Computed values

| crystal | space group | functional | plasma frequency [eV] | rms Fermi velocity [×10⁵ m/s] | resistivity times mean free path [×10⁻¹⁶ Ω m²] | lowest plasma frequency [eV] | highest plasma frequency [eV] | resistivity times mean free path along best axis [×10⁻¹⁶ Ω m²] |
|---|---|---|---|---|---|---|---|---|
| Ti2FeAl3 | P63/mmc | DFT-r2SCAN | 2.32 | 2.09 | 20.5 | 1.75 | 3.16 | 11.3 |